DFT results

compound & space group & system & functional & remark & result \\
\hline
hydroxylated α-cristobalite SiO$_2$(101) (single silanols, 4.9 OH/nm²) & - & reaction O-AlBr2* + H2O → O-AlBr(OH)* + HBr (co-reactant's ligand exchange; following O-H* + AlBr3 → O-AlBr2* + HBr; the grafted Al is bonded to one O and one OH of the surface), cell area 1.63 nm² & rev-vdW-DF2//r²SCAN+rVV10 & not checked against measurements & reaction energy from separated reactants to separated products 0.56 eV; reaction energy ΔE at the best site sampled, with reactants and products at infinite separation 0.08 eV \\
HF attack on a SiF$_3$-OSiH$_3$ cluster representing SiO$_2$ with Si–O bond rupture in aqueous medium & - & 1 explicit waters beyond the reactants, c(etchant) = 1 mol/L, associative & ωB97M-V/C-PCM//B3LYP-D4 & this method missed its lab check & relative Gibbs energy of the pre-reactive complex (25 °C, separated reactants as zero) 24.6 kJ mol⁻¹; ΔG$_{TS1}$ referenced to the separate reactants (Si–F bond making and H transfer, T = 25 °C) 44.4 kJ mol⁻¹; Gibbs free energy at 25 °C of adduct intermediate Int1 referenced to the infinitely separated reactants 46.6 kJ mol⁻¹; Gibbs free energy of the second transition state (H transfer) relative to the separated reactants at 25 °C 82.8 kJ mol⁻¹; Gibbs free energy of the product complex relative to the separated reactants at 25 °C 26.9 kJ mol⁻¹ \\
amorphous In-Ga-Zn-O (In:Ga:Zn = 10:1:1) & - & 6 Zn atoms, defect-free, melt-quenched sample 7 & HSE06 on r²SCAN geometries & such values missed their lab check; a learned potential made the glass & mean absolute ⁶⁷Zn quadrupolar coupling constant C_Q over all sites 27.8 MHz \\
In-Ga-O in the amorphous phase (In:Ga at. ratio 1:2) & - & O atom (bonded to 1 In and 2 Ga; 3.47 Å from the defect) at interstitial H (charge -1; as H on metal; nearest metals Ga at 1.7 Å, In at 1.9 Å, Ga at 3.1 Å, Ga at 3.2 Å and In at 3.2 Å) & HSE06 on r²SCAN geometries & such values missed their lab check; a learned potential made the glass; usually not the lowest form at this charge; includes a lasting rearrangement of the glass & nuclear quadrupole coupling constant C_Q of ¹⁷O 3.72 MHz \\
clean monoclinic HfO$_2$($\bar{1}$11) substrate after SiI$_4$ adsorption & - & coverage 0.76 per nm², reacted: split into SiI3 (on Hf and O) and I (on Hf), 1 I-Si bond opened & rev-vdW-DF2//r²SCAN+rVV10 & not checked against measurements; other products may be lower & energy change on reactive adsorption of the gas-phase molecule (negative if exothermic) -2.77 eV \\
Cr at the Mo site of a free-standing 2H-phase Janus MoSSe monolayer & - & - & HSE06 & - & thermodynamically stable charge state with the Fermi level at mid-gap 0.00 e; q$_{max}$ (stable charge states) 0.00 e; lowest accessible stable charge state q -1 e \\
amorphous In-Ga-Zn-O (In:Ga:Zn = 1:3:2) & - & Ga atom (neighbours O at 1.83, 1.83 and 1.94 Å; H at 1.55 Å; nearest metal Zn at 2.78 Å; 1.55 Å from the defect) at interstitial H (charge -1; as H on metal; nearest metals Ga at 1.6 Å, Zn at 2.3 Å, Zn at 2.4 Å, Ga at 2.7 Å and Zn at 3.1 Å) & LAK on r²SCAN geometries & such values missed their lab check; a learned potential made the glass; usually not the lowest form at this charge & ⁷¹Ga NMR quadrupolar coupling parameter C_Q 22.9 MHz; asymmetry η$_Q$ of the quadrupole coupling tensor 0.65 \\
beta-Ga$_2$O$_3$ & - & point defect $\mathrm{S_{O}}$, on O bonded to 3 Ga at 1.91 Å on average, magnetization 1 μB per cell at charge +3 and 0 μB per cell at charge +2 & DD-r²SCAN & one charge is never the lowest (negative U); the host also self-traps holes; such values missed their lab check & vertical excitation energy from the VBM to the defect level, initial charge state +3 2.50 eV \\
α-Al$_2$O$_3$ & - & point defect $\mathrm{Os_{Al}}$, charge 0, spin 1/2, about C3 symmetry, nucleus: Al with 6 O at 1.85 to 1.97 Å, 2.81 Å from the atom with the most spin, mean of 3 alike & r²SCAN on HSE06 geometries & - & ²⁷Al C$_Q$ -1.71 MHz; net spin within the atom's Voronoi cell 0.001 electrons \\
GaP & F$\bar{4}$3m & sulfur on the phosphorus sublattice at the P-core Lomer dislocation, Burgers vector 1/2⟨110⟩, line along ⟨110⟩, glide plane (001), core structure: 5/7 ring, one defect per 15.4 Å of line & r2SCAN & this method missed its lab check in Si; may be much too strong, as the cell's other dislocations add to the shear; includes the potential of a charged line, which depends on the cell; the crystal between the cell's cores is strongly sheared & defect–dislocation binding energy at E$_F$ = E$_V$ + 0.34 eV, positive for attraction 0.10 eV; defect–dislocation binding energy at E$_F$ = E$_V$ + 1.14 eV, positive for attraction 0.33 eV \\
bare Rh(111) surface & - & band of the Ni-C stretch of C bonded to Ni and O (one mode per cell) at the reacting site after the step Ni(CO)4 → Ni(CO)3* + CO*, 1.0 nm² surface cell & r²SCAN+rVV10 & such values missed their lab check in r2SCAN+rVV10; the product may have lower forms & band position (harmonic approximation) 509 cm^-1 \\
HCOOH adsorbed on PF$_3$-precovered Ru(0001) with 2.9 PF$_3$ per nm² & - & supercell area of 1.02 nm² & r²SCAN+rVV10//rev-vdW-DF2 & the same calculation in rev-vdW-DF2 missed its lab check on clean surfaces & E$_{ads}$ (negative if bound) -1.14 eV; adsorption energy penalty vs. the clean surface (positive = weaker binding) -0.12 eV \\
Si0.5Ge0.5(100)-(2×1), with one H on each dimer atom & - & C atom (in C9H21O3Ti; bonded to 3 H and C; one of 6 alike) of the adsorbed product of the step Si-H* + Ti(OiPr)4 → Si-Ti(OiPr)3* + iPrOH, coverage 0.82 per nm² & r²SCAN+rVV10 & one random arrangement of the alloy; the product may have lower forms & length of the C–H bond 1.09 angstrom; length of the C–C bond 1.52 angstrom; height h above the top non-H atom of the adsorbate-free slab 4.1 angstrom \\
In-Zn-O in the amorphous phase (In:Zn at. ratio 1:3) & - & In atom (neighbours O at 2.10, 2.19, 2.20, 2.21 and 2.37 Å; nearest metal Zn at 3.02 Å; 2.1 Å from the defect) at an O vacancy holding one H (charge 0; as H on metal; the missing O was bonded to 1 In and 3 Zn; nearest metals Zn at 1.6 Å, In at 2.1 Å, Zn at 2.1 Å, Zn at 2.1 Å and Zn at 3.1 Å) & LAK on r²SCAN geometries & not checked against measurements; a learned potential made the glass; it may ionize in a larger cell; the isotropic part lacks core polarization; this form is never the stable one in HSE06 & ¹¹⁵In isotropic hyperfine coupling constant 748 MHz; ¹¹⁵In hyperfine interaction along the principal axis of weakest coupling 718 MHz; ¹¹⁵In HFCC (intermediate-magnitude principal component) 721 MHz; principal hyperfine parameter A$_{ii}$ of ¹¹⁵In (largest in magnitude) 805 MHz \\
Si-H bond scission in Si(OSiH$_3$)(SiH$_3$)$_2$-H by HF$_2$⁻ with NH$_4$⁺ in aqueous solution (model of silicon's native oxide) & - & 1 M pre-complexed etchant, +3 explicit H2O, associative route & ωB97M-V/C-PCM//B3LYP-D4 & this method missed its lab check & relative Gibbs energy of the pre-reactive complex (25 °C, separated reactants as zero) 38.0 kJ mol⁻¹; Gibbs activation energy ΔG‡ of TS1 measured from the separate reactants (2 H transfers with formation of the Si-F bond, 25 °C) 49.0 kJ mol⁻¹; ΔG(INT) vs. separated reactants (adduct, 25 °C) 42.3 kJ mol⁻¹; Gibbs free energy of TS2 (Si–H bond cleavage with H transfer) relative to the separated reactants at 25 °C 71.2 kJ mol⁻¹; Gibbs free energy of the product complex relative to the separated reactants at 25 °C -69.4 kJ mol⁻¹ \\
IrSi & Pnma & dissolved Nb, rich limits set by the pure elements or spontaneous vacancies, ignoring other compounds & r2SCAN & this method missed its lab check; this route is in doubt & Ir-rich equilibrium activation enthalpy of diffusion via V_Ir, with its most stable site as the zero of energy 5.67 eV; equilibrium activation energy for diffusion by the Ir vacancy mechanism, relative to its most stable site (Si-rich limit) 3.30 eV \\
Ti at the coincidence interface of Rh(111) with N-terminated WC-type TaN(0001) & - & substituting for Rh 0.4 Å from the interface plane, one solute atom per 1.00 nm², matched at 16:13 surface cells, rotated by 13.9°, TaN strained by 1.5% and 1.5% & r2SCAN & not checked against measurements; an idealized interface, with no sites tried inside the TaN & segregation energy from substitutional solution in bulk rhodium (negative when the solute is bound) -1.19 eV \\
4H-SiC & P63mc & Mo on Si's site, 4H polytype, charge +1, spin 1/2, on the quasi-cubic site of Si, about Cs symmetry, nucleus: C with 3 Si at 1.88 to 1.92 Å and 1 Mo at 1.97 Å, 1.97 Å from the atom with the most spin & r²SCAN on HSE06 geometries & in a test radical the isotropic part was over 25% off the all-electron value & isotropic HFCC for ¹³C -11.0 MHz; ¹³C anisotropic hyperfine parameter b (A∥ = a + 2b) 1.34 MHz \\
Si$_2$H$_6$ adsorbed on (CH$_3$)$_3$CN-precovered Mo(321) with 3.0 (CH$_3$)$_3$CN per nm² & - & supercell area of 1.67 nm² & rev-vdW-DF2 & this method missed its lab check on clean surfaces; an adsorbed state may be short-lived; only a state on top of the layer, and a chemisorbed one may have been missed; it may split as it lands; the layer has a lower arrangement that the search missed & E$_{ads}$ (negative if bound) -0.36 eV \\
the reaction SiF2CH3* → CH3* + SiF2* on Co/Si-terminated CoSi2(110) & - & - & rev-vdW-DF2 & - & length of the breaking C-Si bond in the transition state 2.17 angstrom; abs(ν$_{imag}$) at the TS, rigid slab 173 cm^-1; net adsorbate charge at the transition state from Bader analysis -0.22 e; ZPE correction to E$_a$,fwd -0.03 eV \\
GaAs & F-43m & Cu on Ga's site at the Ga core of the perfect 60° dislocation, Burgers vector 1/2⟨110⟩, line along ⟨110⟩, glide plane (111), core structure: glide set, with a 5/7 ring and a single period, one defect per 16.0 Å of line & r2SCAN & - & shortest interatomic distance from Cu in the bulk crystal (charge state -2) 2.35 angstrom; Lowdin charge of Cu, bulk defect in charge state -2 0.74 e \\
luzonite Ga$_3$AlAs$_4$ & P$\bar{4}$3m & point defect $\mathrm{Sr_{Ga}}$, chemically ordered alloy & DD-RSH-CAM & a lower state may be missing; this method missed its lab check on levels & emission linewidth at 300 K for electron capture by the 0 charge state 0.18 eV \\
a-La$_2$O$_3$ & - & reaction La-O + H2 → La-H + H-O of one molecule with one La-O bond, one typical bond, r = 2.41 Å, θ(La–O–La) = 104°/122° to it, nearest neighbors of attacked La: 7 O, of leaving O: 3 La & rev-vdW-DF2 on r²SCAN+rVV10 geometries & the same calculation in r2SCAN+rVV10 missed its lab check on reaction energies; a learned potential made the glass; other bonds change too; the search is unsure in glasses with a metal; the attacked bond doesn't fully break; includes a lasting rearrangement of the glass; the product is barely a minimum & ΔE$_{rxn}$ (vs. free molecule + empty glass, negative = favourable) 1.05 eV \\
cubic CaF$_2$ & - & $\mathrm{La_{Ca}}$–$\mathrm{Na_{Ca}}$ pair, ground-state configuration in each charge state & r2SCAN & the supercell may bias an open shell's anisotropy; not checked against measurements & minimum eigenvalue of the elastic dipole tensor P(q = +1), electron chemical potential at the VBM (positive for a defect that expands the host) 3.7 eV; intermediate principal value of the force dipole tensor (elastic dipole, positive for dilation of the crystal) in the +1 charge state, E$_F$ at the valence band top 8.1 eV; highest principal component of the elastic dipole tensor, P$_{max}$ (charge state +1, Fermi level at the valence band maximum, positive for expansion of the host) 8.3 eV \\